Crystal & Case & Method & Remark & Result \\
\hline
PF* → F* + P* on Rh(111) & - & r2SCAN+rVV10//rev-vdW-DF2 & the same calculation in rev-vdW-DF2 missed its lab check; the slab's lower magnetic state isn't used & E$_a$ from the adsorbed reactant 1.13 eV \\
the reaction AlCl3I* → AlCl3* + I* on Al-terminated θ-CuAl2(001) & - & rev-vdW-DF2 & this method missed its lab check & E$_a$ from the adsorbed reactant 0.01 eV \\
the reaction Co(acac)3* → Co(acac)2* + acac* on Si-terminated CoSi2(111) & acac: acetylacetonate & rev-vdW-DF2 & this method missed its lab check; DFT didn't follow the whole path & E$_a$ from the adsorbed reactant 0.71 eV; transition-state energy referenced to the vapour-phase reactant -0.22 eV \\
the reaction CH3C(CH3)OH* → CH3C(CH2)OH* + H* on Mo(110) & - & rev-vdW-DF2 & this method missed its lab check & E$_a$ from the adsorbed reactant 0.33 eV \\